compound	symmetry	theory	elastic Debye temperature [K]
Ag7Sn3 intermetallic	C2/m	r²SCAN	160.2
Ba2Mg2BiAsH2	P21/m	PET-OMAD-S (machine-learned potential)	213.8